Calculated properties

Q: What does HSE06 give for Sb substituting for the Si of a Si dangling bond with three N back-bonds near the interface of Si3N4 on the polar faces of Al0.25Ga0.75N (amorphous Si3N4 on Al0.25Ga0.75N(000-1) (N face), interface no. 2, 5.1 Å from the interface into the Si3N4) (remark: one site in one model; involves a charge at which the stack's own anions bond to each other; its depth differs with its charge; this method missed its lab check)?
A: The (+2/0) charge transition level above the VBM of Al0.25Ga0.75N is 1.27 eV.

Q: What does HSE06 give for N on O's site near the interface of SiO2 on the polar faces of Al0.25Ga0.75N (2.2 Å into the amorphous SiO2 from interface 1, the metal face, (0001), of Al0.25Ga0.75N against SiO2, at a site bonded to 2 Si) (remark: one site in one model; one charge is only metastable; includes a wider rearrangement of the stack; this method missed its lab check)?
A: The (-1/-2) charge transition level above the VBM of Al0.25Ga0.75N is 5.04 eV, the (-1/-2) charge transition level below the CBM of Al0.25Ga0.75N is -1.32 eV, the (-1/-2) charge transition level above the a-SiO2 VBM is 6.04 eV and the trap depth below the conduction band of amorphous SiO2, -1/-2 transition is 1.43 eV.